First-principles data

boron nitride (space group F-43m, #216), boron-site carbon (C_B), charge-state-specific ground-state geometry by r2SCAN (remark: not checked against measurements) → trace of the relaxation volume tensor for q = -1, EF at the VBM 3.6 Å3, relaxation volume at charge -1, Fermi level at the bottom of the conduction band 3.1 Å3, biaxial strain coefficient of the defect formation energy ((001) plane, tensile positive), lowest value over all orientations, charge state -1, Fermi energy at the valence-band edge -169 meV/%, upper bound over defect orientations of the formation energy change per unit tensile biaxial strain in the (001) plane, charge -1, Fermi level at VBM -77 meV/%, minimum ∂E_form/∂ε over orientations, uniaxial tension along [110] with lateral relaxation, charge state -1, Fermi level at Ev -131 meV/%, maximum strain derivative of the defect formation energy over orientations, uniaxial tension along [110], charge state -1, Fermi level at the VBM 33 meV/%
the (22-43)[1-100] symmetric tilt grain boundary in hcp Re by PBEsol + Landauer transport (remark: the same calculation in r2SCAN missed its lab check) → area-specific resistance 0.945 fΩ m², electron reflection coefficient R (mean) 53.6 %, conductance per area from the Landauer formula 0.5675 ×10¹⁵ S/m²